DFT results

Q: What does PBEsol give for the (110) face of Ga<sub>3</sub>PAs<sub>2</sub> (Cmc2<sub>1</sub>) (11.6 Å slab)?
A: The E<sub>vac</sub> − E<sub>VBM</sub> is 5.10 eV.

Q: What does PBEsol give for the (100) face of sodium gold oxide (Na<sub>3</sub>AuO<sub>2</sub>) (P4<sub>2</sub>/mnm) (9.7 Å slab)?
A: The E<sub>vac</sub> − E<sub>VBM</sub> is 3.52 eV.

Q: What does HSEsol give for a 2D sheet of ScPoBr (Pmmn) (number of layers: 2)?
A: The E<sub>vac</sub> − E<sub>VBM</sub> is 5.04 eV.

Task: estimate the r2SCAN+rVV10 result for the (010) face of calcium aluminum tantalum oxide (Ca<sub>2</sub>AlTaO<sub>6</sub>) (P2<sub>1</sub>/c) (8.1 Å slab).
Answer: E<sub>vac</sub> − E<sub>VBM</sub> 6.15 eV

Task: estimate the HISS result for the (100) surface of GaAlBAs3 (Imm2) (3.8 Å film).
Answer: E<sub>vac</sub> − E<sub>VBM</sub> 5.68 eV

Task: estimate the r2SCAN result for the (10-10) surface of Cd3SSe2 (P63mc) (3.7 Å film).
Answer: E<sub>vac</sub> − E<sub>VBM</sub> 5.81 eV

Q: What does HSE12s give for the (001) surface of HgPb2Br4 (C2/m) (7.2 Å film)?
A: The E<sub>vac</sub> − E<sub>VBM</sub> is 6.75 eV.

Q: What does PBEsol give for the (110) face of half-Heusler GdPdBi (4.7 Å slab)?
A: The E<sub>vac</sub> − E<sub>VBM</sub> is 3.58 eV.